Computed values

Within vdW-DF3-opt1, the (11-20) facet of magnesium boride (MgB) in R-3m, No. 166 (7.8 Å film) is found to have a work function of 4.11 eV.

Within r²SCAN, the (100) facet of scandium cobalt silicide (Sc2Co2Si) in Immm, No. 71 (5.6 Å film) is found to have a work function of 3.69 eV.

ordered In0.25Ga0.75As0.25Sb0.75 (010) in Cm, No. 8 (11.0 Å film) was studied in PBEsol, where its work function equals 4.37 eV.

intermetallic WMo2Ru3 (11-20) in P-6m2, No. 187 (6.9 Å film) was studied in r²SCAN, where its work function equals 4.16 eV.

The (10-10) facet of titanium platinum germanide (Ti6PtGe2) in P-62m, No. 189 (6.2 Å film) was studied in r²SCAN, where its work function equals 4.13 eV.

Within vdW-DF2, a (100) film of intermetallic Au2Ag12In5 (about 13 Å thick (on the ordered crystal's own axes)) is found to have a work function of 4.51 eV.

intermetallic PtCu3 (100) in I4/mmm, No. 139 (3.7 Å film) was studied in r2SCAN+D3(BJ)+SOC, where its work function equals 4.92 eV.

Within PBEsol, the (110) surface of Ti3NSe in Cmcm (6.1 Å film) is found to have a work function of 3.59 eV.

Within HSE06, the (100) surface of Gd2BiO2 in I4/mmm (7.7 Å film) (remark: doubtful) is found to have a work function of 3.12 eV.

intermetallic Sc4Pd2NiZn (11-20) in R-3m, No. 166 (11.5 Å film) was studied in PBEsol, where its work function equals 3.57 eV.

Within r²SCAN, HfZr3CN3 (110) in P4mm, No. 99 (9.1 Å film) is found to have a work function of 2.28 eV.

Within r²SCAN, the (110) facet of ruthenium palladium silicide (Ru4PdSi5) in P4/mmm, No. 123 (4.1 Å film) is found to have a work function of 4.82 eV.

intermetallic SrAgIn2Sn (100) in I4mm, No. 107 (9.2 Å film) was studied in BEEF-vdW, where its work function equals 3.91 eV.

A (110) film of intermetallic Mn2Fe3Co2 (about 11 Å thick (on the ordered crystal's own axes), with Pd for the outermost Co) was studied in PBEsol, where its work function equals 4.68 eV.

Within LDA, a sheet of SbVS4 in P2/m, No. 10 (3 layers) is found to have a work function of 5.94 eV.

The (010) facet of chromium nitride (Cr4N) in Fdd2, No. 43 (6.9 Å film) was studied in r²SCAN, where its work function equals 3.72 eV.

Within HSE06, diiron silicide (10-10) in P-62m, No. 189 (16.7 Å film) is found to have a work function of 4.64 eV.

Within r²SCAN, intermetallic LaAg3In2 (10-10) in P6_3/mmc, No. 194 (4.1 Å film) is found to have a work function of 3.84 eV.

Within PBEsol, the (100) facet of nickel tin selenide (Ni6SnSe2) in I4mm, No. 107 (7.3 Å film) is found to have a work function of 4.66 eV.

Within r²SCAN, intermetallic Mg3ZnAl (110) in C2/m, No. 12 (8.4 Å film) is found to have a work function of 3.55 eV.

Within HSE06, intermetallic Au2CuSn3 (11-20) in P6_322, No. 182 (7.4 Å film) is found to have a work function of 4.28 eV.

Within LDA, a (11-20) film of indium gallium telluride (InGaTe) (about 8 Å thick) is found to have a work function of 4.17 eV.

Within r²SCAN, intermetallic MoFe4 (110) in I4/m, No. 87 (18.0 Å film) (remark: doubtful) is found to have a work function of 3.90 eV.

A (11-20) film of cobalt nickel silicide (Co2NiSi3) (about 8 Å thick ({110} on the underlying cubic axes), with Pd for the outermost Co) was studied in r2SCAN-L, where its work function equals 4.68 eV.

The (110) surface of FeRh2Al3 in P4/mmm (8.3 Å film) was studied in HSE06 (remark: doubtful), where its work function equals 4.66 eV.

Within TM, a sheet of hafnium tantalum tin selenide (HfTaSnSe6) in Cm, No. 8 (2 layers) (remark: doubtful) is found to have a work function of 5.27 eV.

A (100) film of intermetallic Lu2Ni2In (about 7 Å thick, with Y for the outermost Lu) was studied in r²SCAN, where its work function equals 3.06 eV.

Within LDA, intermetallic TiTa (001) in P4/nmm, No. 129 (6.4 Å film) is found to have a work function of 3.50 eV.

Within MVS, intermetallic YCu2Zn (100) in Pnma, No. 62 (10.2 Å film) is found to have a work function of 4.08 eV.

Within r2SCAN+D3(BJ)-ATM, the (100) surface of AgSnBi in I4mm (8.4 Å film) is found to have a work function of 4.15 eV.

Within HSE06, intermetallic BaZn2Al (11-20) in R-3m, No. 166 (4.4 Å film) is found to have a work function of 3.30 eV.

intermetallic ScNbCo2 (110) in P4/mmm, No. 123 (4.3 Å film) was studied in PBEsol, where its work function equals 3.81 eV.